{"formula": "YRu2CP", "sg": "Cmcm", "xc": "r2SCAN", "formation energy [eV per atom]": -0.82}
{"formula": "1T-platinum(IV) selenide", "sg": "P-3m1", "case": "Na replacing Pt, 1 in 18", "xc": "LDA", "remark": "doubtful: it includes the strain energy of another functional's geometry", "substitution energy [eV]": -0.10}
{"formula": "ZrNb2WN4", "sg": "P3m1", "case": "(11-20) surface, 5.9 Å film", "xc": "HSE06", "calculated band gap [eV]": 0.00}
{"formula": "MgHfNi4", "sg": "F-43m", "case": "neutral interstitial H, 24-atom cell", "xc": "PBEsol", "density of states within about 0.4 eV of the Fermi level [states/eV per atom]": 0.729}